Calculated properties

## monoclinic CuGaSTe (Cc)
r2SCANh results
energy of formation: -0.54 eV/atom

## tetragonal K-Au-Ga compound K₂AuGa (P4/nmm)
r2SCAN+rVV10 results
exfoliation energy: 24.2 meV/Å²
exfoliation energy without the dispersion term: 19.86 meV/Å²